| compound | space group | case | functional | result |
|---|---|---|---|---|
| Sr₃Rh₈B₆ | Fmmm, orthorhombic | (1 1 1) face, outermost layer a half layer of Rh, subsurface Sr | r2SCAN | work function 3.01 eV |
| SrPdTeO₆ | P312, trigonal | (112̄0) face, outermost layer a half layer of O, subsurface a half layer of O and O | r2SCAN | surface energy 1.61 J/m² |
| YHfRh₂ | P4/mmm, tetragonal | (1 0 0) face, outermost layer YHf, subsurface 2 Rh | r2SCAN | work function 3.77 eV |
| matlockite-type NdOCl | - | Ndᵢ | r2SCAN with HSE06 band edges | emission width at 300 K (hole capture at charge +2) 0.53 eV |